DFT (r2SCAN) gives Pt₁₂Hf₃Sc (P4/mmm, No. 123) a small-sphere absorption in water over the 400–700 nm range of 6.8 μm²/μm³ and a small-sphere absorption in water over the 700–1350 nm range of 1.9 μm²/μm³.
DFT (r2SCAN) gives Ti3Co2Ni (P4/mmm) a density of 6.64 g/cm³.
hybrid DFT (HSE06) predicts that MnInTiS3 (Cmcm) has a computed energy gap of 0.59 eV.
DFT (r2SCAN) predicts that SnZnAg₆Ba₂ (R-3m, No. 166) has a closest Ag–Zn contact distance of 2.51 angstrom, a closest Ag–Sn contact distance of 2.79 angstrom and a closest Ba–Ag contact distance of 3.53 angstrom.
DFT (r2SCAN) gives Cu₄Pt₄Mn (I4/mmm, No. 139) a L* (CIELAB colour) of 82, a CIE a* of 1, a b* (CIELAB color) of 4 and a CIELAB chroma C* of 4.
DFT (r2SCAN) predicts that FeNa₂Se₂ (Ibam, No. 72) has a per-atom electron population of the occupied Fe(3d) states of 6.5, a barycentre of the filled part of the Fe 3d band referenced to the valence band edge Ev of -2.94 eV, a per-atom electron population of the occupied Se(4p) states of 5.1 and a barycentre of the filled part of the Se 4p band referenced to the valence band edge Ev of -2.64 eV.
DFT (r2SCAN) predicts that Al₄Ga₃Ca (P4/mmm, No. 123) has a ρλ figure of merit along the worst transport axis of 55.0 ×10⁻¹⁶ Ω m².
r2SCAN+rVV10 gives Cs2CdNp3S8 (Cm) an enthalpy of formation of -1.60 eV per atom.